Calculated properties

1. C7H3F2N (P21/m, monoclinic): rVV10 (remark: without LO-TO splitting) highest phonon wavenumber at q = 0 (without LO–TO splitting) 3159 cm^-1
2. Mn5CoSi6 (Immm): SevenNet-0 (machine-learned potential) (remark: not the ground state; without LO-TO splitting) highest phonon wavenumber at q = 0 (without LO–TO splitting) 507 cm^-1